YbNi₄Zn (space group #216) was studied in DFT (PBEsol) (remark: doubtful), where its net spin moment equals 0.1 μB per atom.